Computed values

* Pb₂Ge (Fm3̄m): GGA-PBEsol ρ 9.120 g/cm^3, average nearest-neighbor distance 3.065 Å, a-axis lattice constant 7.079 Å, mean distance between the lead site and the 4 closest atoms 3.065 Å
* Pb₄SnS₄Te (R3m), +4.5% strain along the [010] axis, no transverse cell relaxation: HSE03 calculated minimum direct energy gap 0.593 eV
* Ti₄C₃N (R3̄m): GGA-PBE a-axis lattice constant 3.052 Å, unit cell dimension c 29.86 Å, ρ 4.996 g/cm^3, average nearest-neighbor distance 2.140 Å, smallest first-neighbour distance of nitrogen 2.171 Å, maximum first-shell N–neighbour separation r_max 2.171 Å
* YSc₂InN₄ (P2/m), (001) biaxial strain, ε = +2.4%: r²SCAN maximum first-shell Y–neighbour separation r_max 2.411 Å, relative change in the (001) interplanar spacing -1.120 %
* Fe₃Ni₂ (Fmmm): rSCAN calculated band gap 0.00 eV
* Zn2SSe (R3m): LAK calculated minimum direct energy gap 2.557 eV
* TiTaNb₂Co₈ (R3m), (0001) biaxial strain, ε = -1.5%: r²SCAN DOS near EF (about ±0.4 eV) 1.320 states/eV per atom, energy difference ΔE with respect to the unstrained lattice 9.202 meV/atom, average of the two in-plane principal stresses (tension taken as positive) -7.927 GPa
* kyanite (Al₂SiO₅) (P1̄): GGA-PBEsol me* 0.40 m0
* TaCoCuAl (Pmm2): GGA-PBEsol DOS near EF (about ±0.2 eV) 0.642 states/eV per atom, average band velocity magnitude at EF 3.384 10⁵ m/s
* rutile TiO2 (P42/mnm), +1.5% shear strain between [100] and [001]: GGA-PBEsol energy difference ΔE with respect to the unstrained lattice 0.859 meV/atom, σ_shear 1.780 GPa
* Sn₅ZnSe₆ (R3): GLLB-SC me* 0.55 m0
* AuPO₂ (R3̄m): PET-OMat-S (machine-learned potential) polycrystalline shear modulus in the Voigt-Reuss-Hill approximation 29.01 GPa, VRH Young's modulus 80.12 GPa, c11 131.2 GPa, c12 68.21 GPa, c13 113.9 GPa, c33 278.3 GPa